First-principles data

* MgLa2VO6(11-20) (space group R-3, No. 148), 5.5 Å thick film: DFT-r2SCAN (remark: doubtful: the result may have an error that comes from the set-up or the analysis) largest local magnetic moment (spin contribution) 0.765 μ_B
* SiO2 (space group P1, No. 1), niobium replacing silicon (NbSi) (site 2 of 4), 25% Nb substitution: WC net spin magnetic moment per cell 1 μ_B
* SrRh2SiGe (space group P4/nmm), (110) surface, 6.3 Å film: DFT-HSE06 (remark: doubtful: it includes the strain energy of another functional's geometry) surface energy per unit area 1.15 J/m2
* Ca2NiCuSn4(110) (space group Amm2, No. 38), 7.8 Å thick film: BEEF-vdW (remark: doubtful: it includes the strain energy of another functional's geometry) surface energy per unit area 0.69 J/m2
* Hf5Rh4Cu (space group P4/mmm, No. 123): DFT-r2SCAN calculated bandgap 0.00 eV
* Zn4SiGe3As8 (space group C2): SevenNet-l3i5 (machine-learned potential) vt (polycrystal) 1.999 km s⁻¹, elastic-constant Debye temperature TD 233.8 K
* TiTaPtAl3(010) (space group Amm2, No. 38), 11.6 Å thick film: DFT-r2SCAN surface energy per unit area 2.01 J/m2
* Mg5MnPt6(001) (space group Immm, No. 71), 12.4 Å thick film: DFT-HSE06 (remark: doubtful) D(E) averaged from about 0.2 eV below to about 0.2 eV above EF 0.243 states/eV per atom, electron spin polarization in an energy window around EF 15.96 %
* GaAl3AsSb3 (space group P3m1, No. 156): DFT-PBEsol (remark: without LO-TO splitting) top zone-centre optical mode 346 1/cm
* TaCo6Si6 (space group P6/mmm, No. 191): PET-OMat-S (machine-learned potential) elastic modulus C44 119.5 GPa, Poisson's ratio from the Hill-averaged bulk and shear moduli 0.243, polycrystalline P-wave velocity 7.122 km s⁻¹, vt (polycrystal) 4.148 km s⁻¹, elastic-constant Debye temperature TD 601.6 K
* Sr2Pt3ZnGe4 (space group C222, No. 21), indium replacing germanium (InGe) (site 3 of 3), 1/12 substitution: DFT-r2SCAN energy of substitution 0.00 eV
* orthorhombic perovskite BaTiO3, rubidium replacing barium (RbBa), 1/8 substitution: DFT-HSE06 (remark: doubtful: a missing or small moment may come from starting with too little spin, or none) calculated maximum gap around the Fermi energy 3.757 eV, net spin magnetic moment per cell 0.000 μ_B, largest local magnetic moment (spin contribution) 0.000 μ_B [experiment: BaTiO3 (perovskite): band gap 3.2 eV (approximate, undoped)]
* IrRh4 (space group R-3m, No. 166): DFT-r2SCAN average volume per atom 13.8 Å³ per atom
* NaLi2CrO4 (space group I-42m), (100) surface, 7.5 Å film: DFT-HSE06 VBM depth below vacuum 6.21 eV
* Mg3Gd2Ni2 (space group Cmmm, No. 65): DFT-PBEsol magnetic moment 2.05 μB per atom
* HfPtS2Se2 (space group P-3m1): DFT (LDA) calculated maximum gap around the Fermi energy 0.338 eV, calculated HOMO-LUMO energy gap ΔEHL 0.338 eV